First-principles data

MACE-MPA-0 (machine-learned potential) gives Cu on the Ge site in a sheet of Ge<sub>2</sub>AlTaO<sub>6</sub> (1 of 6 replaced) a substitution energy E<sub>sub</sub> of 1.4 eV.

hybrid DFT (HSE06) predicts that B substituting for N (site 4 of 4) in Nb5WC2N4 (P3m1) (1 in 16) has a substitution energy E<sub>sub</sub> of 3.7 eV.

vdW-DF2 predicts that Ga on the Au site in orthorhombic Ba<sub>2</sub>AuZn<sub>3</sub> (Fmmm, #69) (1 of 4 replaced) (remark: doubtful: it includes the strain energy of another functional's geometry) has a substitution energy E<sub>sub</sub> of 0.9 eV.

rev-vdW-DF2 predicts that Zn on the Pt site (site 4 of 4) in tetragonal Pt<sub>9</sub>CuSn<sub>2</sub> (P4/mmm, #123) (1 of 18 replaced) (remark: doubtful: it includes the strain energy of another functional's geometry) has a substitution energy E<sub>sub</sub> of -0.9 eV.

r²SCAN+rVV10 predicts that Hf on the Lu site in orthorhombic lanthanum lutetium oxide (Pnma, #62) (1 of 8 replaced) (remark: doubtful: it includes the strain energy of another functional's geometry) has a substitution energy E<sub>sub</sub> of 1.8 eV.

r²SCAN+D3(BJ) predicts that Ag on the Mg site in rhombohedral MgSc<sub>2</sub>SnO<sub>6</sub> (R3, #146) (1 of 4 replaced) has a substitution energy E<sub>sub</sub> of 7.0 eV.

SevenNet-l3i5 (machine-learned potential) gives N substituting for O in Zr5Pb3O (P63/mcm) (1 in 4) a substitution energy E<sub>sub</sub> of 1.5 eV.

TM predicts that Hg on the In site in rhombohedral InFeB<sub>2</sub>O<sub>6</sub> (R-3, #148) (1 of 7 replaced) (remark: not the ground state; doubtful: it includes the strain energy of another functional's geometry) has a substitution energy E<sub>sub</sub> of 3.0 eV.

r²SCAN+D3(BJ) predicts that Sb on the Ge site in tetragonal CaMgGe (P4/nmm, #129) (1 of 8 replaced) has a substitution energy E<sub>sub</sub> of -0.2 eV.

DFT (r2SCAN) gives Pb substituting for Si (site 1 of 2) in 4H-SiC (P63mc) (1 in 36) (remark: doubtful) a substitution energy E<sub>sub</sub> of 5.0 eV.

hybrid DFT (HSE06) gives Zr on the Hf site in orthorhombic HfPtSi (Pnma, #62) (1 of 8 replaced) a substitution energy E<sub>sub</sub> of -0.3 eV.

PET-MAD-S 1.6+D3(BJ) (machine-learned potential) predicts that Cd substituting for In in Y2ScInN4 (C2/m) (1 in 4) has a substitution energy E<sub>sub</sub> of 1.1 eV.

hybrid DFT (HSE06) predicts that K substituting for Y (15-fold site) in Y5Si3 (P63/mcm) (1 in 20) has a substitution energy E<sub>sub</sub> of 2.9 eV.

PET-OMat-S (machine-learned potential) gives Se on the Te site (site 5 of 5) in trigonal ordered Hf<sub>0.2</sub>Ti<sub>0.8</sub>Te<sub>2</sub> (P-3m1, #164) (1 of 30 replaced) (remark: doubtful: it includes the strain energy of another functional's geometry) a substitution energy E<sub>sub</sub> of -0.6 eV.

DFT (r2SCAN) gives Lu on the La site in cubic CaLaPdCu (F-43m, #216) (1 of 8 replaced) (remark: doubtful) a substitution energy E<sub>sub</sub> of -0.1 eV.

hybrid DFT (HSE06) predicts that Hg on the Ga site (site 2 of 2) in tetragonal In<sub>2</sub>Ga<sub>3</sub>AlAs<sub>6</sub> (P-4m2, #115) (1 of 6 replaced) (remark: doubtful: it includes the strain energy of another functional's geometry) has a substitution energy E<sub>sub</sub> of 1.7 eV.

MACE-MPA-0 (machine-learned potential) predicts that Bi on the P site (site 3 of 3) in orthorhombic In<sub>4</sub>P<sub>2</sub>AsSb (Pmm2, #25) (1 of 8 replaced) has a substitution energy E<sub>sub</sub> of 0.6 eV.

DFT (r2SCAN) gives Zr on the Hf site in L21 HfCo<sub>2</sub>Al (1 of 8 replaced) a substitution energy E<sub>sub</sub> of 0.2 eV.

hybrid DFT (HSE06) gives Ti on the Zr site (9-fold site) in monoclinic Zr<sub>2</sub>Ni<sub>2</sub>Si<sub>3</sub> (P2<sub>1</sub>/m, #11) (1 of 8 replaced) a substitution energy E<sub>sub</sub> of 1.1 eV.

r²SCAN+SOC predicts that Zn on the Pd site in tetragonal La<sub>4</sub>PdAg<sub>3</sub> (P4/mmm, #123) (1 of 4 replaced) (remark: doubtful: it includes the strain energy of another functional's geometry) has a substitution energy E<sub>sub</sub> of 0.8 eV.

PET-OMat-S (machine-learned potential) predicts that Pt on the Au site (14-fold site) in tetragonal CaY<sub>2</sub>Au<sub>3</sub> (P4/mmm, #123) (1 of 12 replaced) has a substitution energy E<sub>sub</sub> of -0.6 eV.

rVV10 predicts that P on the As site (3-fold site) in rhombohedral Te<sub>3</sub>As<sub>4</sub> (R-3m, #166) (1 of 16 replaced) has a substitution energy E<sub>sub</sub> of 0.3 eV.

PET-OMat-S (machine-learned potential) predicts that Ta on the W site in trigonal Nb<sub>5</sub>WC<sub>3</sub> (P3m1, #156) (1 of 4 replaced) has a substitution energy E<sub>sub</sub> of -0.9 eV.

DFT (r2SCAN) predicts that Bi on the Se site in rhombohedral CuGePSe (R3m, #160) (1 of 13 replaced) has a substitution energy E<sub>sub</sub> of 2.2 eV.

hybrid DFT (HSE06) gives In on the Ag site in rhombohedral AgNCO (R-3, #148) (1 of 6 replaced) a substitution energy E<sub>sub</sub> of -0.1 eV.

DFT (r2SCAN) predicts that As on the O site (site 5 of 5) in triclinic Ba<sub>2</sub>NiTe<sub>4</sub>O<sub>10</sub>Cl<sub>2</sub> (P-1, #2) (1 of 20 replaced) (remark: doubtful) has a substitution energy E<sub>sub</sub> of 4.6 eV.

DFT-PBEsol gives Ge substituting for B in InAl2BP4 (Amm2) (1 in 4) a substitution energy E<sub>sub</sub> of -0.9 eV.

DFT (r2SCAN) predicts that Zr on the Cu site in orthorhombic SrCuO<sub>2</sub> (1 of 8 replaced) has a substitution energy E<sub>sub</sub> of -4.8 eV.

SOGGA gives Sn on the In site (site 1 of 3) in rhombohedral In<sub>3</sub>GaAl<sub>3</sub>P<sub>7</sub> (R3m, #160) (1 of 9 replaced) a substitution energy E<sub>sub</sub> of 1.0 eV.

mBEEF predicts that Pd on the Si site (site 3 of 3) in orthorhombic barium silicide (Pnma, #62) (1 of 16 replaced) (remark: doubtful: it includes the strain energy of another functional's geometry) has a substitution energy E<sub>sub</sub> of 0.8 eV.

DFT-PBEsol predicts that Cu substituting for Al (site 2 of 2) in Al4Zr2C5 (C2/m) (1 in 12) (remark: doubtful: it relaxed to a cell whose proportions differ from the given one's by over 8%) has a substitution energy E<sub>sub</sub> of 2.8 eV.

MACE-MPA-0 (machine-learned potential) predicts that Zn on the Ga site in hexagonal Zr<sub>4</sub>GaC<sub>2</sub>P (P-6m2, #187) (1 of 4 replaced) has a substitution energy E<sub>sub</sub> of 0.7 eV.